Simulation summary

| Crystal | Functional | Remark | Between-site standard deviation of EOH − E_hydride (charge state -1, OH adjacent to two trapped electrons) [eV] |
|---|---|---|---|
| interstitial hydrogen in amorphous indium zinc oxide (In:Zn = 1:1) | HISS | a learned potential made the glass; not checked against measurements; some of its traps are shallow in r2SCAN, and may ionise in a larger cell | 0.59 |